Computed values

Crystal, Space group, Theory, Result
Ac2U2O7, No. 227, r2SCAN+U, minimum uranium–oxygen bond distance d_min 2.27 Å; minimum actinium–oxygen bond distance d_min 2.47 Å
MgPd3Sn, No. 15, DFT-r2SCAN, minimum magnesium–palladium bond distance d_min 2.68 Å; minimum palladium–tin bond distance d_min 2.68 Å